According to r2SCAN, tetragonal Ba2 Ge3 Pd4 Zn1 in P4̄m2 has a density of states at the Fermi level of 0.56 per eV per atom.